crystal; system; theory; remark; total mass-weighted distortion ΔQ (+1/0) [amu^½ Å]; maximum ionic displacement between the +1 and 0 charge states [angstrom]
m-hafnium(IV) oxide; Ta–N complex (Ta_Hf–N_O), at the O site with 4 Hf neighbors (average distance 2.20 Å), spin moment 1 μB in the +1 charge state and 0 μB in the 0 charge state, with the +1 charge state in a metastable structure; r²SCAN; one charge is never the lowest (negative U); 2.98; 0.14